Computed values

Compound & Symmetry & System & Theory & Remark & Result \\
\hline
amorphous In-Ga-Zn oxide (In:Ga:Zn = 5:1:6) & - & In atom (with a share of the trapped electrons; neighbours O at 2.03, 2.04, 2.21 and 2.26 Å; nearest metal Zn at 3.10 Å; 2.18 Å from the defect) at an O vacancy (charge 0; the missing O was bonded to 4 In; nearest metals In at 1.5 Å, In at 2.1 Å, In at 2.2 Å, In at 2.6 Å and Zn at 3.7 Å) & HSE06 on r2SCAN geometries & such values missed their lab check, which had only other elements; a learned potential made the glass; the sign means little, as η is near 1 & ¹¹⁵In C_Q 337 MHz; quadrupole asymmetry parameter η 1 \\
a free-standing (011) film of 8 cation layers cut from polar orthorhombic (Pca21) ZrO2 & - & polar axis c, with 4 H2O taken up on each face per 38 Å² cell & r2SCAN+rVV10 & not checked against measurements & average bond length of 3-fold coordinated O at the negative polar surface 2.08 Å; ⟨q$_{Bader}$⟩ of O bound to 3 cations at the P− face -1.28 e; average bond length of OH coordinated to 1 cation on the negatively polarized surface 2.08 Å; avg. Bader partial charge of OH (bound to 1 cation, negative polar surface) -0.67 e; average M–OH distance for OH bridging 2 metal centers on the P− side 2.17 Å; average Bader charge of OH coordinated to 2 cations on the negatively polarized surface -0.71 e \\
bulk brookite (Pbca) TiO2 & - & - & r2SCAN on r2SCAN+rVV10 geometries & not checked against measurements; these methods wrongly put other TiO2 phases below rutile & excess energy over the rutile-type (P42/mnm) bulk crystal -28.7 meV per cation \\
clean Cu(111) vs. amorphous SiO$_2$ with 4.1 OH/nm² & - & initial uptake of MoCl5 after the inhibitor pyridine (100 Pa; a layer with a one-molecule gap in each cell wherever it stays), precursor pressure at the surface 10 Pa & transition-state theory on optB88-vdW//r2SCAN+rVV10 (no better than guessing on published processes) & r2SCAN+rVV10 missed its lab check on sticking probabilities; first steps on ideal surfaces, not a film's selectivity; one patch of a glass that a learned potential made; the slab has a lower form; this approach missed its lab check on selectivity & base-10 logarithm of the uptake rate on Cu(111) relative to SiO$_2$ at 250 °C 0.0; base-10 logarithm of the uptake rate on Cu(111) relative to SiO$_2$ at 400 °C 0.4; base-10 logarithm of the uptake rate on Cu(111) relative to SiO$_2$ at 550 °C 0.3 \\
the gas-phase dissociative electron attachment e⁻ + MnCl(CO)2 → Mn(CO)2 + Cl⁻ & - & - & ωB97M-V//ωB97X-D3(BJ) & not checked against measurements & E$_{th}$ (thermochemical, 0 K) 0.93 eV \\
wurtzite AlN with Hf on 8.33% of the cation sites and C on 8.33% of the anion sites & - & stress-free, one quasi-random Al44Hf4C4N44 cell & HSE06 & the same calculation in r2SCAN+rVV10 missed its lab check & high-frequency relative permittivity ε$_∞$ perpendicular to c 4.57; ion-clamped dielectric constant parallel to c 4.88 \\
non-crystalline In–Ga–Zn oxide with [In]:[Ga]:[Zn] = 1:1:2 & - & In atom (neighbours O at 2.08, 2.12, 2.12, 2.15 and 2.53 Å; nearest metal Ga at 3.07 Å; 4.18 Å from the defect) at an O vacancy (charge +1; the missing O was bonded to 1 In, 1 Ga and 2 Zn; nearest metals Zn at 1.9 Å, Zn at 1.9 Å, In at 2.2 Å, Ga at 2.9 Å and Ga at 3.6 Å) & LAK on r2SCAN geometries & a learned potential made the glass; it may ionize in a larger cell; this form is never the stable one in HSE06 & local s spin magnetization inside the PAW sphere 0.003 electrons; p-electron spin moment of the atom within its PAW sphere 0.001 electrons; d-orbital spin population in the atom's PAW sphere 0.000 electrons \\
amorphous Al$_2$O$_3$ with 7.2 F per nm², with adsorbed CF$_2$ & - & molecular adsorption, coverage 0.90 nm⁻² & r2SCAN+rVV10 & one small patch, and a learned potential made the glass; the surface is metastable, as it has a lower form; at best metastable, as a reacted form is lower in r2SCAN+rVV10 & total Bader charge summed over the adsorbate atoms, net of nuclear charge 0.01 e; vacuum energy level shift on adsorption -0.66 eV \\
clean Si(001)-2×1 & - & reaction SbH3(g) → SbH2* + H* (dissociative adsorption) at the two atoms of one dimer (bare Ge and bare Ge), 2.36 nm² cell & RPBE//r2SCAN+rVV10 & not checked against measurements & pre-reaction adsorption energy, negative when bound -0.31 eV; reaction energy ΔE, separated reactants → product -1.27 eV \\
an isolated pair of neutral Zn and I atoms & - & lowest electronic state found, relative to the separate atoms & scalar-relativistic Hartree-Fock & not checked against measurements & interaction potential at an internuclear distance of 1.3 Å 46.26 eV; interaction potential at an internuclear distance of 1.4 Å 30.60 eV; interaction potential at an internuclear distance of 1.5 Å 20.18 eV; interaction potential at an internuclear distance of 1.6 Å 13.12 eV; interaction potential at an internuclear distance of 1.8 Å 4.962 eV; interaction potential at an internuclear distance of 2 Å 1.156 eV \\
t-phase HfO$_2$ (space group P42/nmc) with 37.5 cation% Sn & - & zero external stress, random alloy modelled by one Hf$_{20}$Sn$_{12}$O$_{64}$ SQS & LDA & not checked against measurements; the tetragonal cell is distorted, and is tetragonal only on average & calculated band gap E$_g$ (counting any defect levels) 3.0 eV \\
wurtzite-type AlN with strontium substituted on 8.33% and zirconium on 8.33% of the cation sites & - & zero pressure, one Al$_{40}$Sr$_4$Zr$_4$N$_{48}$ SQS, single-domain state & r2SCAN & not checked against measurements & C11 313 GPa; C12 131 GPa; C13 110 GPa; C33 295 GPa; C44 94 GPa \\
dissociation of adsorbed CCCC into 2 adsorbed C2 on the Co/Si-terminated CoSi(100) surface & - & - & rev-vdW-DF2 & not checked against measurements & energy of reaction with all species adsorbed separately -0.18 eV \\
gas-phase reaction Ru(cymene)(chd) → Ru(chd) + cymene & - & chd: 1,3-cyclohexadiene, cymene: p-cymene & a collision-limit estimate on ωB97M(2)//PBE0-D3(BJ) with Lindemann falloff & not checked against measurements; far from the other functionals & log10 of an upper bound on the rate constant in s⁻¹ at 300 °C, in 100 Pa of N$_2$ -13.0 \\
β-Si3N4 & P63/m & Ir on Si's site, net spin 1 μB at charge -2 and 0 μB at charge -3, in a metastable form at charge -2 & HISS & the spin is unsure; such values missed their lab check & vertical transition energy for radiative electron capture, initial charge state -2 0.65 eV; vertical photoionization energy for electron emission from charge state -3 3.26 eV; vertical transition energy for radiative hole capture, initial charge state -3 3.37 eV; vertical valence-band-to-defect transition energy, initial charge -2 5.98 eV \\
Al + Re system (two neutral atoms in free space) & - & lowest electronic state found, classical scattering, repulsive part of the potential, vs. center-of-mass energy & scalar-relativistic MP2 & not checked against measurements & momentum transfer cross-section σ$_{mt}$ at a collision energy of 100 eV 3.91 Å² \\
amorphous-phase InGaZnO$_4$ & - & O atom (bonded to 2 In and 1 Zn at 1.88 to 2.09 Å), undefected host, quenched structure no. 2 & HSE06 on r2SCAN geometries & such values missed their lab check; a learned potential made the glass & ¹⁷O QCC (C_Q) 5.60 MHz \\
In–As bond cleavage in InCl$_2$(H$_2$O)-AsH$_2$ (a cluster model of InAs) by HF in aqueous solution & - & extra explicit waters: 3, etchant: 1 M, path: new group binds to the metal first & ωB97M-V/C-PCM//B3LYP-D4 & this method missed its lab check; the metal has fewer neighbors than in many solids, so may react far more easily than its film; the metal may hold too few waters; ωB97M-V's barriers on metals are below measured ones & ΔG‡(25 °C, largest rise from reactants or any earlier minimum) 85.7 kJ mol⁻¹; common logarithm of the transition-state theory (TST) rate per bond per second in 1 molar etchant at 25 °C -2.2 \\
monoclinic HfO$_2$ & P2$_1$/c & substitutional B on the Hf site (B$_{\mathrm{Hf}}$), total magnetic moment 1 μB for q = 0 and 0 μB for q = -1 & HISS & it has rearranged away from the named sites; such barriers missed their lab check, and real ones can be far lower & classical barrier for electron capture at charge state 0 (configuration-coordinate diagram) 2.08 eV; nonradiative electron capture barrier in the Marcus approximation, charge state 0 before capture 2.40 eV \\
amorphous In-Ga-Zn oxide (In:Ga:Zn = 5:1:3) & - & O atom (neighbours In at 2.07 Å (which has 5 O), In at 2.09 Å (6 O), In at 2.20 Å (6 O); 3.6 Å from the defect) at an O vacancy (charge 0; the missing O was bonded to 2 In, 1 Ga and 1 Zn; nearest metals In at 1.6 Å, In at 2.0 Å, Zn at 2.5 Å, Ga at 2.8 Å and Zn at 3.6 Å) & LAK ΔSCF on r2SCAN geometries & not checked against measurements; a learned potential made the glass & E$_B$(O 1s) − ⟨E$_B$(O 1s, defect-free film)⟩ -0.38 eV \\
reaction Co(CO)(NO)(PF$_3$)(g) → Co(CO)(NO)(g) + PF$_3$(g) & - & - & r2SCAN-D4//ωB97X-D3(BJ) & not checked against measurements & bond dissociation energy (BDE) at 0 K 1.66 eV \\
cubic GaP & - & O-Zn pair (O$_{\mathrm{P}}$–Zn$_{\mathrm{Ga}}$), total magnetic moment 1 μB for q = -1 and 0 μB for q = -2 & r2SCAN & one charge is never the lowest (negative U); the pair isn't bound at some charges & mass-weighted structural difference ΔQ = (Σ m$_i$ ΔR_i²)^½ between charge states -1 and -2 8.83 amu^½ Å; maximum ionic displacement between the -1 and -2 charge states 0.84 Å \\
gas-phase reaction Pt(CH3)3Cp → Pt(CH3)3 + Cp & - & - & ωB97M-V//PBE0-D3(BJ) & not checked against measurements & ΔH$_{rxn}$ at 298 K 308.2 kJ mol⁻¹ \\
fcc Ir & Fm$\bar{3}$m & Sn on a lattice site (Sn$_{\mathrm{Ir}}$) & r2SCAN & the same calculation in PBEsol missed its lab check & isotropic elastic dipole (positive for lattice expansion) 11.4 eV \\